First-principles data

Ra₂FeTaO₆ (Fm-3m), neutral Fe vacancy, simulation box of 40 atoms | HSE06 (remark: not the ground state; doubtful: the moment doesn't fit the electron count, so bands are partly filled on this k-mesh) | calculated widest gap in the density of states around E_F 1.782 eV | calculated E_gap (HOMO-LUMO) 0.000 eV | net magnetic moment of the simulation cell (spin only) 17 μB | largest on-site spin moment 4.197 μB
Zr3Ir2PdAl3, (10-10) film, about 12 Å thick (on the ordered crystal's own axes), with Hf for the outermost Zr | PBEsol | average nearest-neighbor distance 2.617 Å | thickness between the outermost atoms 10.70 Å | minimum distance d_min from a substitution site to any atom in the rest of the slab 2.616 Å
KCuCl₂ (R-3m), (10-10)-oriented surface, 9.8 Å slab | HSE06 (remark: doubtful: it includes the strain energy of another functional's geometry) | surface energy σ 0.24 J/m2
La₃GaSi (P2₁/m), (100)-oriented surface, 13.7 Å slab | HSEsol | work function φ 4.20 eV
V₃MnGa₂C₂ (P3m1) | SevenNet-l3i5 (machine-learned potential) | formation energy per atom -0.43 eV atom⁻¹
LaRhGa (P4/nmm), Zn atom occupying a Ga lattice site, substitution level 1/8 | r2SCAN | substitution energy E_sub 0.80 eV
W₄SeS₂Te₅ (Cm) | r2SCAN+rVV10 | directionally averaged hole effective mass (harmonic mean) 1.508 m₀ | energy relative to the composition-weighted average of W₄Se₃Te₅ and W₄S₃Te₅ in their Cm forms 1.208 meV/atom
MgCd5S2Te4 (P1) | PBEsol | calculated widest gap in the density of states around E_F 0.407 eV | calculated E_gap (HOMO-LUMO) 0.407 eV
In2PSb (P21/m), (010) surface, 5.5 Å film | BEEF-vdW (remark: doubtful) | work function φ 4.77 eV
M-type GdTaO₄ (C2/c) | BLYP+U | largest on-site spin moment 6.839 μB
MgCeNi₄ (F-43m), Ca atom occupying a Mg lattice site, substitution level 1/8 | PET-OMat-S (machine-learned potential) | substitution energy E_sub 0.64 eV
BaHOI (Pnma), Cs substituting for Ba, 12.5% Cs | r2SCAN | lattice parameter a 7.924 Å | unit-cell edge length b 4.582 Å | lattice parameter c 11.52 Å | average distance from the impurity site to the 3 nearest atoms 3.007 Å | relative change in volume per atom 2.771 %